formula & symmetry & case & method & remark & result \\
\hline
Y3Cu3AlIn2 & Amm2, orthorhombic & 33% unlike-species pairs, Amm2 ordering & DFT-r2SCAN & - & electronic DOS in a window of about ±0.4 eV centered on the Fermi energy 0.484 states/eV per atom; total energy minus that of the Amm2 configuration in which 67% of pairs are unlike 2.848 meV per atom \\
CaSnTe2 & P4/mmm & - & vdW-DF-cx & doubtful & computed energy band gap 0.36 eV \\
ordered Mg0.25Zn0.75Se0.75Te0.25 & Imm2, orthorhombic & - & DFT-HSE06 & - & computed minimum direct band gap 1.904 eV \\
VPt7 & Fm-3m & - & DFT-PBEsol & - & mean atomic volume 14.8 Å³ per atom \\
C7H8O2Te & P-1, triclinic & uniaxial [010] strain of -1.5% & HSE06+D3 & - & computed minimum direct band gap 2.981 eV; elastic strain energy 0.270 meV per atom; axial stress under uniaxial loading (tensile positive) -0.346 GPa \\
V4Mo3Co2 & P-3m1, trigonal & at a pressure of 8 GPa & DFT-r2SCAN & - & unit-cell edge length a 4.188 Å; cell length c 7.636 Å; volumetric mass density 8.727 g/cm^3; avg. NN distance rNN 2.488 Å; average Co-site bond length (14 nearest neighbors) 2.720 Å \\
La2Pt3Hg3 & Amm2 & -0.8% biaxial strain in the (001) plane & PET-OMAD-S (machine-learned potential) & - & elastic strain energy 1.155 meV per atom; average in-plane stress (tensile positive) -0.997 GPa \\
Cd3BeS2Te2 & Pm, monoclinic & +1.5% biaxial strain in (001), no Poisson relaxation & LC-ωPBE & - & computed minimum direct band gap 6.055 eV \\